According to v2-sregTM, tetragonal AuIr2Zr (P4/mmm, no. 123) (+1% uniaxial strain parallel to [001]) has a density of states within about 0.2 eV of the Fermi level of 0.772 states/eV per atom and a mean Fermi velocity of 3.288 10⁵ m/s.
At the PET-OMat-S (machine-learned potential) level, hexagonal Zn3Pt2La (P6/mmm, no. 191) shows an elastic constant C44 of 37.78 GPa, a Poisson's ratio (Hill average) of 0.324, a longitudinal speed of sound in a polycrystal of 3.839 km/s, a transverse speed of sound in a polycrystal of 1.958 km/s and an elastic Debye temperature of 246.6 K.
At the r²SCAN level, monoclinic Co3Ir3Mo2 (Pm, no. 6) (+1% uniaxial strain parallel to [100]) shows a longest distance from Ir to its first shell of neighbours of 2.798 Å and a mean transverse strain of -0.263 %.
According to PBEsol+D3(BJ), trigonal ordered Mg0.5Cd0.25Zn0.25S (P3m1, no. 156) has a mean electron mass of 0.20 m_e.
At the HSE06 level, tetragonal Cd2Pb3S5 (I4/mmm, no. 139) (+1.5% biaxial strain parallel to (100)) shows a calculated smallest direct gap of 1.220 eV, a hole mass (harmonic mean over directions) of 0.253 m_e, an energy relative to the unstrained cell of 3.664 meV/atom and a mean in-plane stress, positive in tension of 1.578 GPa.
According to HSE06, monoclinic PbCs2Br4 (C2/m, no. 12) has an energy of formation of -1.60 eV/atom.
According to PBEsol, a freestanding sheet of platinum dioxide has a hole mass (harmonic mean over directions) of 2.823 m_e and a mean in-plane Young's modulus of the sheet of 139.4 N/m.
At the MS2 level, trigonal CsScSe2O8 (P-3m1, no. 164) shows a mean electron mass of 0.63 m_e.
According to r²SCAN, monoclinic GaIn5P3As3 (Cm, no. 8) has a hole mass (harmonic mean over directions) of 0.109 m_e.
At the PBEsol level, monoclinic Cu2InYTe4 (P2/m, no. 10) shows a volume of 26.9 Å³/atom.
At the OFR2 level, trigonal Mo2ZrSi3C6 (P3m1, no. 156) (remark: doubtful: it includes the strain energy of another functional's geometry) shows an energy of formation of 0.04 eV/atom.
At the MACE-MPA-0 (machine-learned potential) level, MgVBr6 (R-3) (+1.5% biaxial strain in the (0001) plane) shows an energy relative to the unstrained cell of 1.221 meV/atom and a mean in-plane stress, positive in tension of 0.459 GPa.
According to PBEsol, hexagonal GaAgSc (P-6m2, no. 187) has an energy of formation of -0.50 eV/atom.
According to GFN1-xTB (tight binding), trigonal Ga2In4P5As (P3m1, no. 156) (+3% uniaxial strain parallel to [1-100]) has a volume of 25.3 Å³/atom.
According to PBEsol, tetragonal Fe3MnTe4 (P-42m, no. 111) has a net moment of 0.04 μB/atom.
At the vdW-DF-cx level, rhombohedral SnAl2MnO6 (R3, no. 146) shows a net moment of 0.50 μB/atom.